Compound	Case	Theory	Remark	Mean polar displacement of Zr along a [Å]	Mean polar displacement of Zr along b [Å]	Mean polar displacement of Zr along c [Å]
SrZrO3 perovskite (1 Sc replacing Zr, 1 H interstitial, 8-f.u. cell)	most favorable arrangement found, cell and ions relaxed, space group P1, referred to pseudo-cubic axes a ≤ b ≤ c	r²SCAN+rVV10	not checked against measurements; includes local shifts around the defects	0.007	0.004	0.020